First-principles data

[r2SCAN meta-GGA] W substituting for Ti at the (113) twin boundary in C54 TiSi2, one solute atom per 0.72 nm², with a the shortest axis and c the longest (remark: not checked against measurements; the fracture surfaces are metastable): Rice-Wang change in the work of separation per solute atom (negative if embrittling) (solute at its most stable site on either fracture surface) = -0.07 eV, change in the work of separation per area (solute at its most stable site on either fracture surface) = -0.02 J/m², free-surface segregation energy from a substitutional site in bulk TiSi2 (negative if bound) (solute at its most stable site on either fracture surface) = -0.04 eV